Computed values

When the (1 1 0) surface of pyrochlore NaSbO<sub>3</sub> is calculated with r²SCAN, the surface energy σ is 1.41 J m⁻².
We ran r2SCAN+rVV10 on the (104) surface of CoTe2 (space group Pbca) and found that its surface energy σ is 0.68 J m⁻².
We ran r²SCAN on the (3 3 1) surface of Ir<sub>7</sub>Co (space group Fm-3m) and found that its surface energy σ is 2.84 J m⁻².
When the (211) surface of Cs9TaAs8I6 (space group P4) is calculated with r2SCAN+rVV10 (remark: perhaps lowered by a distortion), the surface energy σ is 0.21 J m⁻².
When the (1 0 1) surface of CuPt<sub>2</sub>Fe (space group P4/mmm) is calculated with r²SCAN, the surface energy σ is 2.04 J m⁻².
When a monoclinic As2TeSeS(010) slab (space group P2_1/c, monoclinic) is calculated with r2SCAN+rVV10, the surface energy σ is 0.19 J m⁻².
We ran r²SCAN on the (1 1 1) surface of WVCaSrO<sub>6</sub> (space group P-1) and found that its surface energy σ is 1.39 J m⁻².
When the (0 0 1) surface of IrFe<sub>3</sub>Ca<sub>2</sub>Si<sub>4</sub> (space group P1) is calculated with r²SCAN, the surface energy σ is 1.42 J m⁻².
When the (001) surface of K4CdAsP (space group P21/m) is calculated with r²SCAN, the surface energy σ is 0.18 J m⁻².
When the (0 0 1) surface of CrSi<sub>2</sub> (space group Fddd) (spin polarisation off) is calculated with r²SCAN, the surface energy σ is 1.81 J m⁻².
We ran r²SCAN on the (0 0 1) surface of RhAg<sub>2</sub>CO<sub>2</sub>F<sub>6</sub> (space group P-1) and found that its surface energy σ is 0.06 J m⁻².
We ran r²SCAN on the (0001) surface of Fe<sub>2</sub>ScGe (space group P6<sub>3</sub>/mmc) and found that its surface energy σ is 1.29 J m⁻².
When the (1 0 -1) surface of SnTl<sub>4</sub>S<sub>4</sub> (space group C2/m) is calculated with r2SCAN+rVV10, the surface energy σ is 0.28 J m⁻².
When the (011) surface of LiNd2OsO6 (space group P21/c) is calculated with r²SCAN, the surface energy σ is 1.12 J m⁻².
We ran r²SCAN on the (0 1 0) surface of CaC<sub>2</sub> (space group C2/m) and found that its surface energy σ is 0.61 J m⁻².
We ran r2SCAN+rVV10 on the (112) surface of InGe2Sb (space group I-42d) and found that its surface energy σ is 0.68 J m⁻².
When the (110) surface of Rb6BaI8 (space group Fm-3m) is calculated with r²SCAN, the surface energy σ is 0.21 J m⁻².
We ran r²SCAN on the (0001) surface of Ir<sub>4</sub>Mn<sub>3</sub>Ge (space group R-3m) and found that its surface energy σ is 1.88 J m⁻².
We ran r²SCAN on the (10-11) surface of Au3Ga4Al2 (space group P-3m1) and found that its surface energy σ is 0.92 J m⁻².
We ran r²SCAN on the (010) surface of CsScS2 (space group C2/c) and found that its surface energy σ is 0.11 J m⁻².
We ran r²SCAN on the (0 0 1) surface of TiThRbS<sub>4</sub> (space group P4/nmm) and found that its surface energy σ is 0.11 J m⁻².
When the (01-13) surface of RhCuS<sub>2</sub> (space group P3m1) is calculated with r²SCAN, the surface energy σ is 0.65 J m⁻².
When the (1 1 1) surface of MgBaP<sub>2</sub> (space group Pnma) is calculated with r2SCAN+rVV10, the surface energy σ is 0.80 J m⁻².
When the (2 1 1) surface of AuRb (space group Pm-3m) is calculated with r²SCAN (remark: perhaps lowered by a distortion), the surface energy σ is 0.20 J m⁻².
We ran r²SCAN on the (01-12) surface of TeO<sub>3</sub> (space group R-3c) and found that its surface energy σ is 1.36 J m⁻².
When the (102) surface of SmMoMnGe2 (space group P4/nmm) is calculated with r²SCAN, the surface energy σ is 1.35 J m⁻².
We ran r²SCAN on the (10-12) surface of GaIr<sub>4</sub>Mn (space group P-6m2) and found that its surface energy σ is 2.06 J m⁻².
We ran r²SCAN on the (1 0 0) surface of AlIrSi (space group Pnma) (remark: perhaps lowered by a distortion) and found that its surface energy σ is 0.66 J m⁻².
When the (1 1 0) surface of HfCrF<sub>6</sub> (space group I4/mmm) is calculated with r²SCAN, the surface energy σ is 0.36 J m⁻².
When the (1 1 0) surface of ScCa<sub>4</sub>AsS<sub>4</sub> (space group P4/nmm) is calculated with r²SCAN, the surface energy σ is 0.54 J m⁻².
We ran r2SCAN+rVV10 on the (010) surface of Sr2CdO2I2 (space group P21/c) and found that its surface energy σ is 0.54 J m⁻².
We ran r²SCAN on the (0 0 1) surface of Pd<sub>3</sub>La<sub>3</sub>Ge (space group Imm2) and found that its surface energy σ is 0.70 J m⁻².